First-principles data

According to PET-OMat-S (machine-learned potential), La₂MnSnO₆ (C2/m) (uniaxially strained by +2% along [100], zero transverse strain) has a strain-induced change in total energy of 3.128 meV/atom and an axial stress under uniaxial loading (tensile positive) of 3.494 GPa.
According to r2SCAN meta-GGA, MgZn2Te3 (P3m1) (+1.6% biaxial strain in the (11-20) plane, other dimensions held) has a strain-induced change in total energy of 4.803 meV/atom and a mean biaxial stress (tension positive) of 1.598 GPa.
According to SevenNet-l3i5+D3(BJ) (machine-learned potential), ordered GaSe₀.₅S₀.₅ (P6₃mc) (ε_[11̄00] = +1%, uniaxial) has a strain-induced change in total energy of 0.520 meV/atom and an axial stress under uniaxial loading (tensile positive) of 0.718 GPa.
At the PET-OMAD-S (machine-learned potential) level, perovskite potassium magnesium fluoride (Pm3̄m) (biaxial ε∥ = +2%, (001) plane) shows a strain-induced change in total energy of 4.591 meV/atom and a mean biaxial stress (tension positive) of 2.773 GPa.
According to GGA-PBEsol, an isolated sheet of Sb₂SeTe₂ (in-plane strain: +1.5%, biaxial) has a strain-induced change in total energy of 2.956 meV/atom and an average in-plane stress (tensile positive) of 1.199 N/m.
At the GGA-PBEsol level, Y2Sc3N5 (R-3m) (-2% uniaxial strain along [0001]) shows a strain-induced change in total energy of 5.608 meV/atom and an axial stress under uniaxial loading (tensile positive) of -7.005 GPa.
According to MACE-MPA-0+D3(BJ) (machine-learned potential), YSc2In2N5 (Immm) (+1.6% biaxial strain in the (001) plane, other dimensions held) has a strain-induced change in total energy of 8.936 meV/atom and a mean biaxial stress (tension positive) of 6.958 GPa.
At the MACE-MPA-0 (machine-learned potential) level, stannite copper manganese tin sulfide (I4̄2m) (biaxial ε∥ = +1.5%, (001) plane) shows a strain-induced change in total energy of 1.779 meV/atom and a mean biaxial stress (tension positive) of 0.918 GPa.